Computed values

Crystal & Symmetry & Method & net magnetization [μB/atom] \\
\hline
CaS2O3·6H2O & P-1, No. 2 & r²SCAN+rVV10 & 0.0 \\
H2SiO & R-3, No. 148 & r²SCAN+D4 & 0.0 \\
RbMnCl3 (rubidium manganese chloride) & Imma, No. 74 & r²SCAN+U & 0.0 \\
LiMg2AlS4 (lithium magnesium aluminum sulfide) & Pmn21, No. 31 & r2SCAN & 0.0 \\